Simulation summary

wurtzite AlN in P63mc, C on N's site next to C on N's site, charge +1, spin 1/2, about Cs symmetry, nucleus: Al with 3 N at 1.87 to 1.90 Å and 1 C at 2.04 Å, 2.04 Å from the atom with the most spin, mean of 2 alike / r²SCAN on HSE06 geometries (remark: this charge is never the stable one; the isotropic part lacks core polarization) / ²⁷Al isotropic hyperfine coupling constant 67.7 MHz / ²⁷Al anisotropic hyperfine constant b (A∥ = a + 2b) 9.79 MHz
α-Al2O3 in #167, complex formed by Al-site Ca and O-site Cl, charge +1, spin 1/2, about C1 symmetry, nucleus: Al with 6 O at 1.78 to 2.22 Å, 2.22 Å from the atom with the most spin / HSE06 hybrid DFT (remark: the isotropic part lacks core polarization) / ²⁷Al isotropic hyperfine coupling constant -22.2 MHz / ²⁷Al anisotropic hyperfine constant b (A∥ = a + 2b) 0.45 MHz